We ran r²SCAN+rVV10 on the etch step *AsH2 + *AsH → *As + AsH3(g) (AsH3 forming from AsH2 and a neighbouring AsH; once the site has reacted with 3 HBr) on clean In0.5Ga0.5As(110) (1.46 nm² cell) (remark: not checked against measurements; the alloy is an ordered stand-in; the initial surface may have a lower form; the product's form varies between like surfaces) and found that its reaction energy E_rxn with the separated products as the final state is 1.87 eV and its reaction energy to the adsorbed products, before desorption is 1.01 eV.
We ran DFT (r2SCAN) on cleavage along the (001) plane of ruthenium dioxide in P4_2/mnm, #136 (rutile-type structure, cut between atomic planes 1.55 Å apart, with Ru and O outermost on both sides) (remark: alternating moments, which are left out, would lower it) and found that its energy per unit area to pull the two half-crystals rigidly apart by 1.05 Å is 3.734 J/m², its energy per unit area to pull the two half-crystals rigidly apart by 1.4 Å is 4.387 J/m², its energy per unit area to pull the two half-crystals rigidly apart by 1.9 Å is 4.857 J/m², its energy per unit area to pull the two half-crystals rigidly apart by 2.6 Å is 5.112 J/m², its energy per unit area to pull the two half-crystals rigidly apart by 3.6 Å is 5.211 J/m² and its unrelaxed cleavage energy at full separation is 5.233 J/m².